{"compound": "Ca₂MgC₃O₉", "space_group": "P2₁2₁2₁, no. 19", "method": "r2SCAN meta-GGA", "shear modulus [GPa]": 34, "Young's modulus [GPa]": 85}